First-principles data

PBEsol gives Sr2Pd2Ag (space group C2/c) (remark: without LO-TO splitting) a highest Γ-point phonon frequency of 172 cm-1.
r²SCAN+rVV10 gives Mn2N (space group P-31m) a theoretical E_gap of 0.00 eV.
r²SCAN predicts that ZrVNbSb (space group #139) has a theoretical E_gap of 0.00 eV.
GAM predicts that Mn3FePt4 (space group P2/m) has a density of states within about 0.2 eV of the Fermi energy of 0.602 states/eV per atom, a spin polarization near EF of -49.13 % and a maximum site-projected spin moment of 3.921 μB.
PBEsol gives HfZr4Zn (space group #123) a length of lattice vector a of 3.134 Å, a length of lattice vector c of 12.67 Å, a crystallographic density Dx of 8.123 g/cc and a mean NN distance of 3.007 Å.
r²SCAN gives CoPt2Cu3 (space group #47) a density of states within about 0.2 eV of the Fermi energy of 0.488 states/eV per atom, a spin polarization near EF of -35.45 %, a modulus of rigidity (Hill average) of 69.41 GPa, a VRH-averaged elastic modulus E of 186.2 GPa, a maximum site-projected spin moment of 2.191 μB and a Poisson's ratio νH in the Hill approximation of 0.342.
optB88-vdW gives Pb2In2S3Po2 (space group P-3m1) (+1.6% biaxial strain in the (0001) plane) a theoretical E_gap of 0.00 eV.
PET-OMAD-S (machine-learned potential) predicts that Y2SnTe4 (space group #1) (P1 order) has an incompressibility of 31 GPa.
PBEsol+SOC gives TaMnAl2 (space group #123) (on the lattice of VMnAl2) a net magnetization of 0.49 μB per atom.
PBEsol predicts that Mo4CuGeC2 (space group P-6m2) (on the lattice of Mo4AuGeC2) has a theoretical E_gap of 0.00 eV.
LDA predicts that Li2GeCl4 (space group #139) has an electron band mass of 0.23 m_e.
HSE06 predicts that KAuCdS2 (space group #13) has a theoretical Eg^dir of 3.449 eV.